First-principles data

LiRhGa2 (space group Fm-3m) was studied in r2SCAN, where its unscreened plasma energy of free electrons equals 7.58 eV, its lowest plasmon equals 13.76 eV, its plasmonic quality −ε1/ε2 at 633 nm equals 0.60, its sunlight absorbed by an opaque piece equals 31 %, its daylight through a 10 nm film equals 46 % and its mean interband ε2 from 800 to 2500 nm equals 13. C<sub>4</sub>H<sub>9</sub>Br<sub>2</sub>NO<sub>2</sub>Pb<sub>2</sub> (space group P-1) was studied in r2SCAN+rVV10, where its elastic constant (C24) equals 0.3 GPa, its elastic constant (C25) equals -0.1 GPa, its elastic constant (C26) equals -0.7 GPa, its elastic constant (C34) equals -4.0 GPa, its elastic constant (C35) equals -0.9 GPa and its elastic constant (C36) equals 0.4 GPa. Within r2SCAN, MnNbTa<sub>2</sub> (space group P4/mmm) is found to have a formation energy of 0.0 eV per atom. Eu<sub>2</sub>F<sub>8</sub>U (space group I4/mmm) was studied in r2SCAN+U, where its nearest neighbours (U–F) equals 2.38 Å and its nearest neighbours (Eu–F) equals 2.45 Å. Within r2SCAN, Y2Mg3In3 (space group Pmmm) is found to have a mean Bader charge (Y) of 1.32 e, a mean Bader charge (Mg) of 0.85 e and a mean Bader charge (In) of -1.73 e. AlCePd (space group P-62m) was studied in r2SCAN, where its interband ε2 (3 eV) equals 11 and its interband ε2 (5 eV) equals 9.4. Au<sub>4</sub>GeSi<sub>3</sub>Sr<sub>2</sub> (space group P-4m2) was studied in r2SCAN, where its elastic constant (C11) equals 132 GPa, its elastic constant (C12) equals 55.9 GPa, its elastic constant (C13) equals 76.2 GPa, its elastic constant (C33) equals 142 GPa, its elastic constant (C44) equals 29.6 GPa and its elastic constant (C66) equals 30.5 GPa. Within r2SCAN+U, Bi<sub>2</sub>FeO<sub>6</sub>Ti (space group P1) is found to have a largest spin moment within a sphere of 3.38 μB. Ba<sub>4</sub>HfP<sub>4</sub> (space group P-43n) was studied in r2SCAN+rVV10, where its formation energy equals -1.3 eV per atom. Within HSE06, Al2CrF9 (space group P-3m1) is found to have a calculated least direct gap of 5.77 eV. Within r2SCAN+U, BaFe<sub>4</sub>O<sub>8</sub>Sr (space group P-31m) is found to have a distance to the next valence band of its spin of 0.01 eV. CaGe<sub>2</sub>MgRu<sub>2</sub> (space group P4mm) was studied in r2SCAN, where its mean Bader charge (Ca) equals 1.36 e, its mean Bader charge (Mg) equals 1.53 e, its mean Bader charge (Ru) equals -0.79 e and its mean Bader charge (Ge) equals -0.66 e.